Al₈C₃N₄ (R3̄m, #166), hydrogen substituting for nitrogen (HN) (site 2 of 2), 1 in 12; r2SCAN meta-GGA; D(E) averaged from about 0.4 eV below to about 0.4 eV above EF 0.089 states/eV per atom
Ti₅Ru₂C₃ (R3̄m, #166); DFT (PBEsol); D(E) averaged from about 0.4 eV below to about 0.4 eV above EF 0.546 states/eV per atom
Pt₇NiSi₈ (Pm, #6), gold substituting for platinum (AuPt) (site 7 of 7), 1 in 14; vdW-DF-C09; D(E) averaged from about 0.4 eV below to about 0.4 eV above EF 0.282 states/eV per atom
TiAu₂ (I4/mmm, #139), magnesium substituting for gold (MgAu), 10% Mg; DFT (PBEsol); D(E) averaged from about 0.4 eV below to about 0.4 eV above EF 0.827 states/eV per atom; spin polarisation of the electronic states near the Fermi level 27.68 %; net magnetic moment of the simulation cell (spin only) 2.564 Bohr magnetons; maximum atom-resolved spin moment 0.585 Bohr magnetons
HfZrCS (R3m, #160), neutral carbon vacancy defect (VC), 28-atom cell; DFT (PBEsol); D(E) averaged from about 0.4 eV below to about 0.4 eV above EF 0.335 states/eV per atom
NbCo₅Al₄ (P4/mmm, #123), nickel substituting for cobalt (NiCo) (site 2 of 3), 1 in 20; MS1; D(E) averaged from about 0.4 eV below to about 0.4 eV above EF 0.358 states/eV per atom
ScAg₃Zn₂ (P6₃/mmc, #194); optB88-vdW; D(E) averaged from about 0.4 eV below to about 0.4 eV above EF 0.524 states/eV per atom
MgY₃Cu₈ (Cm, #8), neutral yttrium vacancy defect (VY) (next to 12 Cu, 1 Mg and 3 Y), 36-atom cell; r2SCAN meta-GGA; D(E) averaged from about 0.4 eV below to about 0.4 eV above EF 0.571 states/eV per atom
Ni₆AgS₈ (R3̄, #148), neutral sulfur vacancy defect (VS) (next to 1 Ag and 3 Ni), 30-atom cell; r2SCAN+rVV10; D(E) averaged from about 0.4 eV below to about 0.4 eV above EF 0.539 states/eV per atom
Pt₃In₇ (Im3̄m, #229), tin substituting for platinum (SnPt), 1 in 12; DFT (PBEsol); D(E) averaged from about 0.4 eV below to about 0.4 eV above EF 0.256 states/eV per atom
Cu3Au-type TiPt₃; DFT (PBEsol); D(E) averaged from about 0.4 eV below to about 0.4 eV above EF 0.765 states/eV per atom
Ba₃InO (Pm3̄m, #221), nitrogen substituting for oxygen (NO), 12.5% N; r2SCAN meta-GGA; D(E) averaged from about 0.4 eV below to about 0.4 eV above EF 0.778 states/eV per atom
Sn₅TeSe₅ (P1̄, #2), sulfur substituting for selenium (SSe) (site 1 of 3), 1 in 15; r2SCAN meta-GGA (remark: doubtful: the cells may differ in a second way, such as a distortion that only some of them made, so their differences needn't come from the stated change); D(E) averaged from about 0.4 eV below to about 0.4 eV above EF 0.341 states/eV per atom
L12 TiPd₃ (Pm3̄m, #221), sodium substituting for titanium (NaTi), 11.1% Na; DFT (PBEsol) (remark: doubtful: the average over energy may be far from the value at the Fermi level itself, and can even change the other way); D(E) averaged from about 0.4 eV below to about 0.4 eV above EF 0.419 states/eV per atom
Ir₃PtNi₄Si₈ (Pm, #6); optB88-vdW; D(E) averaged from about 0.4 eV below to about 0.4 eV above EF 0.249 states/eV per atom
Ge5Si9C2 (Pmm2), As substituting for Ge (next to 1 C), 1 in 20; DFT (PBEsol); D(E) averaged from about 0.4 eV below to about 0.4 eV above EF 0.101 states/eV per atom